First-principles data

Calculations on a W_i center in zincblende GaAs (F-43m) (charge +2, spin 1, about C3v symmetry, nucleus: W with 4 Ga at 2.56 to 2.69 Å and 6 As at 2.78 to 2.85 Å, part of the defect and with the most spin) with HSE06 (remark: transition-metal guests' couplings missed their lab check; much of the isotropic part may be the PAW potential's error; the PAW potential made test molecules' isotropic parts too large; the orbital term is left out, and may be large; the isotropic part lacks core polarization; in a test radical the isotropic part was over 25% off the all-electron value) yield a tungsten-183 principal hyperfine parameter of least magnitude of -58.2 MHz, a ¹⁸³W A-tensor principal component with the second-largest absolute value of -58.2 MHz and a ¹⁸³W hyperfine coupling Azz (principal component with the largest absolute value) of -88.2 MHz.